| Crystal | Space group | System | Method | Cell volume per atom [A^3/atom] |
|---|---|---|---|---|
| Co2CuRu | #44 | -3% uniaxial strain along [010] | DFT-PBEsol | 11.3 |